Simulation summary

DFT-r2SCAN run on Hg4Zn6Te5SSe4 (space group Pm) (remark: doubtful: it includes the strain energy of another functional's geometry) finished: mixing energy relative to Hg2Zn3S3Se2 and Hg2Zn3Te3Se2 in the R3m structure = 7.063 meV per atom